4H-SiC (space group P63mc), Ga on Si's site next to S on C's site, 4H polytype, charge 0, spin 1/2, on the hexagonal site of C and the hexagonal site of Si, about C1 symmetry, nucleus: C with 4 Si at 1.87 to 1.90 Å, 4.52 Å from the atom with the most spin / DD-PBE0 on HSE06 geometries (remark: may not be the lowest state of this charge; the cell is far too small for this state; sensitive to the k-mesh) / site spin magnetisation (Voronoi-cell integration): 0.010 electrons